Simulation summary

crystal, space group, method, density [g/cm3], average nearest-neighbor distance ⟨dNN⟩ [Å], unit-cell parameter a [Å], b lattice parameter [Å], unit-cell parameter c [Å], conventional unit cell angle β [deg]
Ge3Sn3N8, Pm, r2SCAN, 5.701, 1.908, 8.281, 3.261, 8.354, 117.6